compound & theory & remark & result \\
\hline
O vacancy containing two H atoms in an a-InGaZnO$_4$ model cooled at 3 K/ps & DD-PBE0 & a learned potential made the glass; not checked against measurements; in r2SCAN it would probably ionise first at some sites & SD across sites of the minimum activation barrier for one-step recombination of two metal-bound H into H$_2$ (charge state 0) 0.30 eV \\
an O vacancy in amorphous Sn-Zn oxide (Sn:Zn = 2:1) & DFT-r2SCAN & a learned potential made the glass; not checked against measurements & inter-site standard deviation of the lowest single-step vacancy migration energy, charge +2 0.34 eV \\
O-site Cl dopant in amorphous InGaZnO (In/Ga/Zn = 2/1/2) & DD-PBE0 & a learned potential made the glass; not checked against measurements; a lower hop is often missed; one hop doesn't show how mobile it is; the sites that gave a value needn't be typical & SD of the lowest hop barrier over sites, Cl hopping at charge +1 0.55 eV \\
Cl on O's site in amorphous In-Ga-Zn oxide (In:Ga:Zn = 1:1:4) & DD-PBE0 & a learned potential made the glass; not checked against measurements; a lower hop is often missed; one hop doesn't show how mobile it is & SD of the lowest hop barrier over sites, Cl hopping at charge +1 0.48 eV \\
interstitial F in amorphous In-Ga-Zn oxide (In:Ga:Zn = 1:3:2) & DFT-r2SCAN & a learned potential made the glass; not checked against measurements; a lower hop is often missed; one hop doesn't show how mobile it is & SD of the lowest hop barrier over sites, F hopping at charge -1 0.31 eV \\
H_O in a-SnZnO (Sn:Zn = 1:1) & HISS & a learned potential made the glass; not checked against measurements; only 4 of 12 sites gave a value & standard deviation among sites of the lowest barrier to a single H jump between cations, q = +1 0.56 eV \\
O vacancy in amorphous In-Ga-Sn-Zn oxide (In:Ga:Sn:Zn = 2:1:1:2) & DFT-r2SCAN & a learned potential made the glass; not checked against measurements & inter-site standard deviation of the lowest single-step vacancy migration energy, charge +2 0.33 eV \\
H interstitial in amorphous In-Sn-Zn-O (In:Sn:Zn = 3:1:2) & DFT-HSE06 & a learned potential made the glass; not checked against measurements; in r2SCAN it would probably ionise first at some sites; a larger cell would probably lower r2SCAN's barrier at some sites & standard deviation among sites of the lowest barrier to a single H jump between cations, q = -1 0.53 eV \\
interstitial O in amorphous In-Ga-Zn oxide (In:Ga:Zn = 2:3:1) & HSE06 (relaxed in HSE06) & a learned potential made the glass; not checked against measurements; it may sooner change its charge at some sites; a lower hop is often missed & standard deviation over sites of the lowest single-hop barrier (charge -2, the spare oxide ion moves on) 0.29 eV \\
an O vacancy holding one H in amorphous In-Sn oxide (In:Sn = 5:1) & DD-PBE0 & a learned potential made the glass; not checked against measurements; in r2SCAN it would probably ionise first at some sites & site-to-site spread (SD) of the lowest single-jump barrier, metal-site H to OH, q = +1 0.42 eV \\
a-In$_2$O$_3$ with interstitial H & DFT-HSE06 & a learned potential made the glass; not checked against measurements; in r2SCAN it would probably ionise first at some sites; a larger cell would probably lower r2SCAN's barrier at some sites & standard deviation among sites of the lowest barrier to a single H jump between cations, q = -1 0.35 eV \\
substitutional F on the O site in amorphous Ga-Zn-O (Ga:Zn = 2:1) & DD-PBE0 & a learned potential made the glass; not checked against measurements; a lower hop is often missed; one hop doesn't show how mobile it is & SD of the lowest hop barrier over sites, F hopping at charge +1 0.37 eV \\